Calculated properties

r²SCAN + SOC predicts that Y1 Zn12 (I4/mmm, No. 139) (at the r2SCAN equilibrium geometry) has a product ρλ of resistivity and mean free path (constant mean free path, along a) of 20.0 ×10⁻¹⁶ Ω m², a product ρλ of resistivity and mean free path (constant mean free path, along c) of 11.1 ×10⁻¹⁶ Ω m² and a product ρλ of resistivity and mean free path (constant mean free path, from the conductivity's mean over directions) of 15.8 ×10⁻¹⁶ Ω m².
r²SCAN predicts that B2 AgCd (remark: not checked against measurements; the lattice has imaginary phonons at 295 K in one or more functionals) has a product ρλ of resistivity and mean free path (constant mean free path) of 9.09 ×10⁻¹⁶ Ω m².